DFT results

Q: What does r2SCAN meta-GGA give for Cu substituting for Co in CoAl5 (space group I4/mcm) (1 in 4)?
A: The substitutional energy is 1.2 eV.